Within PET-OMAD-S (machine-learned potential), KAg$_{2}$BN$_{2}$ in I4/mmm is found to have a volume of 15 Å³ per atom. Within DFT (LDA), TaWS$_{2}$Se$_{2}$ in P3m1 is found to have a volume of 19 Å³ per atom.